DFT results

1. gallium vacancy near the interface of Si3N4 with the two polar faces of Al0.25Ga0.75N, 3.9 Å into the Al0.25Ga0.75N from interface 2, the N face, (000-1), of Al0.25Ga0.75N against Si3N4, at a site bonded to 4 N: DFT-r2SCAN (remark: one site in one model; one charge is only metastable; the defect moves or rebonds away from this site; the same calculation in HSE06 missed its lab check) E(+2/+1) − EV, with EV of Al0.25Ga0.75N -0.28 eV
2. nitrogen vacancy (V_N) in the vicinity of the Al2O3/Al0.25Ga0.75N(0001) interface, 0.9 Å into the Al0.25Ga0.75N from interface 2, the N face, (000-1), of Al0.25Ga0.75N against Al2O3, at a site bonded to 1 Al + 3 Ga: HISS (remark: one site in one model; a metastable level in HSE06; the defect moves or rebonds away from this site; includes a wider rearrangement of the stack; not converged with the cell's size; the same calculation in HSE06 missed its lab check) E(+3/+2) − EV, with EV of Al0.25Ga0.75N 2.06 eV
3. Al_Si substitutional defect near the SiO2/Al0.25Ga0.75N interface, polar-face model, 1.7 Å into the amorphous SiO2 from interface 1, the metal face, (0001), of Al0.25Ga0.75N against SiO2, at a site bonded to 4 O: TASK (remark: one site in one model; one charge is only metastable; involves a charge at which the stack's own anions bond to each other; the same calculation in HSE06 missed its lab check) E(+1/0) − EV, with EV of Al0.25Ga0.75N -0.26 eV